alpha-Sr<sub>2</sub>VO<sub>4</sub> in I4/mmm, tetragonal, Ni-on-vanadium substitution (Ni<sub>V</sub>), 1 in 5 / DFT-r2SCAN / DOS near E<sub>F</sub> (about ±0.4 eV): 0.181 states/eV per atom / spin polarisation in the vicinity of the Fermi level: 93.76 % / total spin moment m<sub>s</sub> of the cell: 4 Bohr magnetons / largest on-site spin moment: 1.634 Bohr magnetons
C4 Mo1 Si3 in Pmm2, orthorhombic, Ga-on-Si substitution (GaSi) (site 2 of 2), 16.7% Ga / BEEF-vdW / DOS near E<sub>F</sub> (about ±0.4 eV): 0.359 states/eV per atom